Computed values

Compound & Symmetry & Case & Method & Remark & Result \\
\hline
BiGa₄In (112̄0) & P6/mmm & film 4.7 angstroms in thickness & HSE06 & doubtful & density of states within about 0.2 eV of the Fermi level 0.354 states/eV per atom \\
TiNbNi2Zn2 & P-3m1 & (11-20) surface, 8.5 Å film & HSE12 & - & density of states within about 0.2 eV of the Fermi level 0.507 states/eV per atom \\
Sn3CuO4 & Amm2 & - & r2SCAN+SOC & - & density of states within about 0.2 eV of the Fermi level 0.220 states/eV per atom \\
MoNi2Al & P4/mmm & (110) surface, 5.7 Å film & PBEsol & - & density of states within about 0.2 eV of the Fermi level 0.804 states/eV per atom \\
Al₆CuNi₂Rh₃ (001) & C2/m & film 12.4 angstroms in thickness & HSE06 & - & density of states within about 0.2 eV of the Fermi level 0.331 states/eV per atom \\
NiLaAs₂ (100) & P4/nmm & film 5.9 angstroms in thickness & mBEEF & - & density of states within about 0.2 eV of the Fermi level 0.792 states/eV per atom \\
NiMgN & P4/mmm & - & r²SCAN & - & density of states within about 0.2 eV of the Fermi level 0.415 states/eV per atom; mean Fermi velocity 4.210 10⁵ m/s; spin polarisation near the Fermi level -20.95 %; shear modulus (Hill average) 74.08 GPa; Young's modulus (Hill average) 188.3 GPa; elastic constant C11 194.1 GPa \\
PtIrCaSi₂ & P4/nmm & - & MVS & - & density of states within about 0.2 eV of the Fermi level 0.358 states/eV per atom \\
RhScSi₃ (100) & Cmmm & film 5.9 angstroms in thickness & HSE12s & - & density of states within about 0.2 eV of the Fermi level 0.471 states/eV per atom \\
NiTa₈ (100) & I4/mmm & film 9.5 angstroms in thickness & PBEsol & - & density of states within about 0.2 eV of the Fermi level 1.123 states/eV per atom \\
NiMnGe (001) & Pnma & film 10.5 angstroms in thickness & HSE06 & - & density of states within about 0.2 eV of the Fermi level 0.362 states/eV per atom; spin polarisation near the Fermi level -30.72 %; largest spin moment on one atom 4.137 μB \\
PdRh₂ & P3̄m1 & - & HISS+SOC & - & density of states within about 0.2 eV of the Fermi level 0.931 states/eV per atom; mean Fermi velocity 5.008 10⁵ m/s \\